[DFT-r2SCAN] AlN (aluminum nitride) [P63mc], ordered B-for-Al substitution (1 per 4 Al sites), wurtzite-type, uncharged Al3BN4 cell in space group P3m1 with full (0001) monolayers of B, [0001] tensile loading with all other stresses relaxed to zero: shortest Al-N distance (among the unstrained crystal's neighbours, at the highest stress) = 1.86 Å, longest Al-N distance (among the unstrained crystal's neighbours, at the highest stress) = 2.25 Å, shortest B-N distance (among the unstrained crystal's neighbours, at the highest stress) = 1.7 Å, longest B-N distance (among the unstrained crystal's neighbours, at the highest stress) = 1.79 Å